LiCrBr4 in P2/m, sheet, 2L / r2SCAN+rVV10 / mean electron effective mass: 1.10 m_e
Cd4Se3Te in Cm / LDA (remark: doubtful: the gap is so narrow that the bands may be inverted) / mean electron effective mass: 0.04 m_e
CdSbSe2I in C2/m / rev-vdW-DF2 / mean electron effective mass: 0.26 m_e
γ-H4NBr in P4/nmm, sheet, 1 layer / HSE06+D3 / mean electron effective mass: 0.55 m_e
Na2Nb2Se3S in P3m1 / r²SCAN / mean electron effective mass: 0.59 m_e
Mg4HgSeTe4 in I-4 / LDA / mean electron effective mass: 0.14 m_e
Na5RuO4 in C2/m / PBEsol (remark: doubtful) / mean electron effective mass: 4.00 m_e
NaAlI4 in I-4 / PBEsol+D3(BJ) / mean electron effective mass: 0.45 m_e
MoWO6 in P-1 / r2SCAN+rVV10 (remark: doubtful) / mean electron effective mass: 0.71 m_e
Hg4Mg8Te7SSe4 in P3m1 / r²SCAN / mean electron effective mass: 0.09 m_e
MgSn3O4 in C2/m / HSEsol (remark: doubtful) / mean electron effective mass: 0.66 m_e
BaSr2CaZr2Ti2O12 in R3m / LAK / mean electron effective mass: 1.07 m_e
Cd4SeS2Te in Cm / r²SCAN / mean electron effective mass: 0.12 m_e
CuTeSeCl in P2_1/c, sheet, 1-layer-thick film / LDA / mean electron effective mass: 1.66 m_e
BaSrSO in I-4m2 / PBEsol+D3 / mean electron effective mass: 0.43 m_e
K2AgAuS2 in C2/m / PBEsol / mean electron effective mass: 0.39 m_e
Ca2AlCrF10 in P-1 / PBEsol (remark: doubtful) / mean electron effective mass: 6.58 m_e
AlGa7C6 in Pm / HLE16 (remark: doubtful) / mean electron effective mass: 0.27 m_e
CaSn2S5 in Pmmn, sheet, 2L / N12 / mean electron effective mass: 0.32 m_e
Pb2GeO4 in Fddd / BEEF-vdW / mean electron effective mass: 0.57 m_e
Hf4PdPtNi2Si4 in Pm / r²SCAN / mean electron effective mass: 0.83 m_e
Mg2CdHgSe4 in Cm / N12 / mean electron effective mass: 0.12 m_e
In2Al4Te5Se in Cm / rev-vdW-DF2 / mean electron effective mass: 0.21 m_e
WMo2S4Te2 in Cm / rev-vdW-DF2 / mean electron effective mass: 0.58 m_e
Rb2MgSnTe4 in I-42m / LDA / mean electron effective mass: 0.32 m_e
CsRbBi2O5 in P1 / PBEsol / mean electron effective mass: 1.44 m_e
SnSeO5 in C2/c / HSE06 / mean electron effective mass: 0.42 m_e
ScIn2N3 in P3m1 / AM05 / mean electron effective mass: 0.14 m_e
MgAg2SnSe4 in I-42m / r²SCAN / mean electron effective mass: 0.10 m_e
InGaSe3 in P2_1/m, sheet, 3L / r2SCAN+D3(BJ) / mean electron effective mass: 0.31 m_e
ZnCd4Se2S3 in C2 / AK13 / mean electron effective mass: 0.24 m_e
NaGaSe2 in I-42d / WC / mean electron effective mass: 0.20 m_e